Simulation summary

O-precovered Ru(0001) (0.25 ML, hcp sites, 2×2), surface Ru atom (bonded to 9 Ru, and to O of the adsorbate; 1.2 Å below the adsorbate-free surface's top heavy atom) beside intact adsorbed SOCl2, adsorption density 0.99 nm⁻² by r²SCAN+rVV10 (remark: at best metastable, as a reacted form is lower) -> d$_{min}$(Ru–Ru) 2.57 angstrom, longest Ru–Ru bond length 2.72 angstrom, distance from surface Ru to the bonded O atom of the adsorbate 2.22 angstrom